Simulation summary

Crystal & Symmetry & Case & Functional & Remark & Result & measured \\
\hline
MgCu2CrF7 & Imma & - & PBE+U & - & atomic volume 13 Å3/atom & - \\
wurtzite LiCl & - & at 2 gigapascals & WC & - & calculated minimum vertical band gap 5.994 eV & LiCl (Fm-3m) at ambient pressure: band gap = 9.5 eV (approximate, exciton absorption not clearly separated, optical absorption) \\
VReS4 & P-3m1 & - & PBE+D3(BJ) & - & density 6.173 g/cm³; mean NN distance 2.363 Å; a-axis length 3.133 Å; cell parameter along the c axis 23.12 Å; mean V-site bond distance (CN = 6) 2.335 Å & - \\
Sc$_{2}$Ge$_{2}$Te$_{5}$ & P-3m1 & - & DFT (LDA) & - & calculated energy band gap 0.5 eV & - \\
TaS$_{2}$ & - & two-dimensional structure, both in-plane lattice constants changed by +0.8% & PW91 & - & density of electronic states g(E) within roughly 0.2 eV on either side of the Fermi level 0.751 states/eV per atom & - \\
pyrochlore Cd$_{2}$Sb$_{2}$O$_{7}$ & - & - & PET-OMat-S+D3(BJ) (machine-learned potential) & - & atomic volume 13 Å3/atom & - \\
L10 NiFe & P4/mmm & -1.2% biaxial strain in the (001) plane & DFT (LDA) & - & density of electronic states g(E) within roughly 0.2 eV on either side of the Fermi level 0.761 states/eV per atom; mean magnitude of the group velocity on the Fermi surface 3.925 10⁵ m/s; spin polarisation of the electronic states near the Fermi level -13.78 %; largest on-site spin moment 2.355 Bohr magnetons & unstrained Fe0.5Ni0.5 (alloy, Fm-3m): ordered moment = 2.54 μB (single crystal, for Fe, 300 K, disordered, neutron scattering) \\
MnFe$_{2}$Co$_{4}$Ni$_{5}$ & Pmmm & at 4 gigapascals & r2SCAN+rVV10 & - & density of electronic states g(E) within roughly 0.4 eV on either side of the Fermi level 0.672 states/eV per atom; spin polarisation of the electronic states near the Fermi level -53.83 %; largest on-site spin moment 3.324 Bohr magnetons & - \\
RuSe$_{2}$ & Pnnm & - & DFT-PBEsol & - & θ$_{D}$^el 419.9 K & - \\
SnCdO$_{2}$ & P4mm & at the lattice parameters of SnZnO$_{2}$ & PBE+D3(BJ) & doubtful & m$_{h}$* (harmonic average over directions) 0.911 m_0 & - \\
Fe7Co5Ni2 & P2/m & - & MACE-MPA-0 (machine-learned potential) & - & ΔE$_{f}$ 0.0 eV atom⁻¹ & - \\
Mg$_{2}$SnS$_{3}$ & P-3m1 & - & PET-OMat-S (machine-learned potential) & - & atomic volume 20 Å3/atom & - \\
Ba2Sn3 & Immm & +0.8% biaxial strain in the (010) plane & DFT-PBEsol & - & density of electronic states g(E) within roughly 0.2 eV on either side of the Fermi level 0.564 states/eV per atom; E(ε) − E(0) 0.794 meV per atom; mean in-plane normal stress in the tension-positive convention 0.505 GPa & - \\
GeHfO$_{4}$ & Cmmm & uniaxial [001] strain of -1.6% & SevenNet-l3i5 (machine-learned potential) & - & lowest optical phonon frequency at Γ (imaginary shown as negative) 138.8 cm⁻¹ & - \\
SrErFe$_{4}$O$_{7}$ & C2 & - & PBE+U & - & a-axis length 8.726 Å; b-axis length 9.144 Å; cell parameter along the c axis 6.234 Å; lattice parameter β (conventional cell) 133.8 ° & - \\
FeCoNi & I4mm & at 8 gigapascals & DFT-PBE & - & ΔV/V -3.813 % & - \\